First-principles data

## delta-Pd₂Al₃ (112̄0), 4.2 Å thick
r2SCAN results
work function: 4.70 eV

## Y₅TeSe₅ (C2/m)
r2SCAN results
volume: 27.0 Å³/atom

## Sc3Co2Si4 (C2/m)
PBEsol results
density of electronic states g(E) within roughly 0.2 eV on either side of the Fermi level: 0.595 states/eV per atom
shear modulus (VRH average): 82.56 GPa
Young's modulus (Voigt–Reuss–Hill average): 205.6 GPa
Poisson's ratio (Hill): 0.245
vL (polycrystal): 7.378 km s⁻¹
speed of sound (shear waves, polycrystal): 4.287 km s⁻¹

## SrMgC₂O₆ (R3̄), silicon replacing carbon, substitution level 1/8
r2SCAN results
lattice constant a: 4.953 angstrom
c-axis lattice parameter: 16.45 angstrom
mean dopant-site bond length (CN = 3): 1.560 angstrom
change in cell volume per atom: 1.617 %

## Au₈Ag₃Ga₂ (Cmmm), neutral gallium-on-gold antisite defect (9-fold site), 26 atoms per supercell
r2SCAN results
average outward movement of the atoms coordinating the defect site: -0.021 angstrom
maximum host-atom displacement: 0.093 angstrom

## InGa₃Al₄P₈ (R3m), neutral gallium-on-aluminum antisite defect (site 2 of 4), 48-atom supercell, referenced to the pure elements
LDA results
remark: doubtful: it includes the strain energy of another functional's geometry
ΔEf: 0.43 eV

## Li₅CuO₄ (100) (P1̄), 13.2 Å thick
r2SCAN+D3(BJ) results
ionization potential (IP): 4.50 eV

## Sr₄AgAu₃Bi₄ (P4̄3m)
r2SCAN results
D_calc: 8.588 g/cm³
mean nearest-neighbour distance: 3.082 angstrom
lattice constant a: 7.143 angstrom
average bond length from Au to its 8 closest atoms: 3.089 angstrom
average bond length from Ag to its 8 closest atoms: 3.104 angstrom

## BiAlTe₃ (110) (P2₁/m), 11.1 Å thick
r2SCAN results
EA: 4.22 eV

## HfZrCoNi (Amm2)
mBEEF results
calculated electronic band gap: 0.00 eV

## Ge₆As₄SbP (Cm)
rev-vdW-DF2 results
formation enthalpy: 0.00 eV/atom

## beta-BiTaO₄, iridium replacing tantalum (site 1 of 2), substitution level 1/4
r2SCAN results
lattice constant a: 5.563 angstrom
lattice constant b: 7.684 angstrom
c-axis lattice parameter: 7.754 angstrom
mean dopant-site bond length (CN = 6): 1.959 angstrom
change in cell volume per atom: -1.264 %